compound & case & theory & remark & E$_{v}$(Γ) vs. top-surface vacuum level [eV] & proportion of the valence-band-edge state localised in layer 1 from the bottom [%] & proportion of the valence-band-edge state localised in layer 2 from the bottom [%] & proportion of the valence-band-edge state localised in layer 3 from the bottom [%] & proportion of the valence-band-edge state localised in layer 4 from the bottom [%] & proportion of the valence-band-edge state localised in layer 5 from the bottom [%] \\
\hline
6-layer MoS$_{2}$ stack with AbA CaC AbA BcB AbA BcB stacking & sites lettered from the bottom, anions in capitals & rev-vdW-DF2 with spin-orbit coupling & not checked against measurements & -5.551 & 1 & 6 & 23 & 40 & 24 \\